DFT results

- Pd9V2Y (P4/mmm): DFT (PBEsol) lattice constant a 3.909 Å, lattice constant c 11.73 Å
- FeCo5Zn2 (I4/mmm): DFT (PBEsol) lattice constant a 3.933 Å, lattice constant c 11.46 Å, density 9.018 g/cm³, mean distance to the nearest neighbour 2.410 Å, shortest distance between two atoms 2.385 Å
- HfGe (Fm-3m): r2SCAN meta-GGA lattice constant a 5.417 Å, density 10.49 g/cm³, mean distance to the nearest neighbour 2.708 Å, shortest distance between two atoms 2.708 Å
- theta-CuAl2, Zr dopant on an Al site (ZrAl), Zr doping level: 6.25%: r2SCAN meta-GGA lattice constant a 5.996 Å, lattice constant c 4.903 Å, mean distance from the doped site to its 15 nearest neighbours 3.045 Å, change in volume per atom 1.975 %
- ordered Mg0.5Cd0.25Hg0.25Se (P1), Al dopant on a Hg site (AlHg), sublattice concentration 1/4: r2SCAN meta-GGA lattice constant a 4.314 Å, lattice constant b 7.342 Å, lattice constant c 7.404 Å, mean distance from the doped site to its 4 nearest neighbours 2.421 Å, change in volume per atom -0.404 %
- SnTiZr (P31m): r2SCAN meta-GGA lattice constant a 7.474 Å, lattice constant c 3.884 Å
- Cr23C6 (Fm-3m), Mg substituting for Cr (4-fold site), 1 in 23: r2SCAN meta-GGA lattice constant a 10.55 Å, mean distance from the doped site to its 4 nearest neighbours 2.684 Å, change in volume per atom 1.960 %
- ordered Hf0.5Zr0.5S1.75Te0.25 (Pm), Cl dopant on a S site (ClS) (site 3 of 7), sublattice concentration 1/14: r2SCAN+D3(BJ) lattice constant a 6.361 Å, lattice constant b 3.675 Å, lattice constant c 12.16 Å, mean distance from the doped site to its 3 nearest neighbours 2.674 Å, change in volume per atom -0.470 %
- AlTaTiN (P-6m2): r2SCAN meta-GGA lattice constant a 2.987 Å, lattice constant c 13.90 Å
- ZrIrP (P31m), Ru substituting for Ir, 1 in 9: r2SCAN meta-GGA lattice constant a 6.401 Å, lattice constant c 3.917 Å, mean distance from the doped site to its 12 nearest neighbours 2.779 Å, change in volume per atom -0.133 %
- Nb5Au (Cmmm): r2SCAN meta-GGA lattice constant a 4.658 Å, lattice constant b 13.50 Å, lattice constant c 3.392 Å, density 10.30 g/cm³, mean distance to the nearest neighbour 2.800 Å, mean distance from Nb to its 8 nearest neighbours 2.845 Å
- GaBP2 (Pmc21), Ge substituting for P (site 2 of 2), 1 in 16: r2SCAN meta-GGA lattice constant a 3.435 Å, lattice constant b 6.225 Å, lattice constant c 5.859 Å, mean distance from the doped site to its 2 nearest neighbours 2.075 Å, change in volume per atom 0.360 %
- La2Cu2O5 (Pbam), Ta substituting for Cu, 1 in 8: r2SCAN meta-GGA lattice constant a 5.531 Å, lattice constant b 10.48 Å, lattice constant c 4.018 Å, mean distance from the doped site to its 4 nearest neighbours 1.954 Å, change in volume per atom 4.655 %
- G-phase Al12Mn, Pb dopant on a Mn site (PbMn), sublattice concentration 1/4: r2SCAN meta-GGA lattice constant a 7.518 Å, mean distance from the doped site to its 12 nearest neighbours 2.950 Å, change in volume per atom 4.221 %
- ordered In2.5Ga0.5S4 (I-4): DFT (PBEsol) lattice constant a 9.041 Å, lattice constant c 7.795 Å
- ordered Hg0.5Zn0.5Se (P-4m2), Al dopant on a Zn site (AlZn), sublattice concentration 1/8: r2SCAN meta-GGA lattice constant a 4.165 Å, lattice constant c 6.052 Å, mean distance from the doped site to its 4 nearest neighbours 2.430 Å, change in volume per atom 1.297 %
- In2FeY6 (P-62m), Al dopant on an In site (AlIn), sublattice concentration 1/6: r2SCAN meta-GGA lattice constant a 8.585 Å, lattice constant c 3.935 Å, mean distance from the doped site to its 9 nearest neighbours 3.262 Å, change in volume per atom -0.672 %
- AuSrP (Immm), Sb dopant on a P site (SbP), sublattice concentration 1/8: r2SCAN meta-GGA lattice constant a 4.388 Å, lattice constant b 7.632 Å, lattice constant c 8.548 Å, mean distance from the doped site to its 3 nearest neighbours 2.650 Å, change in volume per atom 2.923 %
- CuPtBa2Sb2 (P-6m2), Ge dopant on a Sb site (GeSb) (next to 3 Pt), sublattice concentration 1/8: r2SCAN meta-GGA lattice constant a 4.537 Å, lattice constant c 9.812 Å, mean distance from the doped site to its 3 nearest neighbours 2.448 Å, change in volume per atom -1.671 %
- PbAuNaSe2 (P2/c): HSE06 hybrid DFT lattice constant a 7.292 Å, lattice constant b 4.960 Å, lattice constant c 7.911 Å, density 6.923 g/cm³, mean distance to the nearest neighbour 2.640 Å, β of the conventional cell 101.2 °
- MnCo2CSn (P4/mmm): DFT (PBEsol) lattice constant a 3.800 Å, lattice constant c 3.811 Å
- HfO2 (Pca21), Y dopant on a Hf site (YHf), Y doping level: 6.25%: r2SCAN meta-GGA lattice constant a 5.249 Å, lattice constant b 5.064 Å, lattice constant c 5.090 Å, mean distance from the doped site to its 7 nearest neighbours 2.277 Å, change in volume per atom 1.329 %
- RhPd2 (I4/mmm), Hf substituting for Rh, 1 in 9: r2SCAN meta-GGA lattice constant a 2.751 Å, lattice constant c 11.78 Å, mean distance from the doped site to its 12 nearest neighbours 2.747 Å, change in volume per atom 1.038 %
- RuWHfC (P-6m2), Cr dopant on a W site (CrW), sublattice concentration 1/8: r2SCAN meta-GGA lattice constant a 3.046 Å, lattice constant c 13.60 Å, mean distance from the doped site to its 3 nearest neighbours 2.012 Å, change in volume per atom -0.875 %